DFT results

Compound & Symmetry & System & Functional & E_vac − E_VBM [eV] \\
\hline
NbZrNO3 & P2_1 & (100) face, 14.9 Å slab & HISS & 8.4 \\
rubidium lithium palladium fluoride RbLiPdF6 & P312 & (11-20) face, 5.2 Å slab & BEEF-vdW & 8.0 \\
strontium tin selenide SrSn2Se3 & P-3m1 & (10-10) face, 7.4 Å slab & WC & 4.9 \\
magnesium zinc oxide MgZnO2 & Pmma & (100) face, 6.4 Å slab & r2SCAN & 5.3 \\